| formula | space group | system | functional | work function [eV] |
|---|---|---|---|---|
| TaRh$_{3}$ (10-10) surface | P6$_{3}$/mmc | film thickness 9.5 Å | r2SCAN+rVV10 | 4.52 |